Calculated properties

Q: What does r2SCAN50 give for BaGeN2 (I-42d, No. 122)?
A: The calculated band gap is 6.53 eV.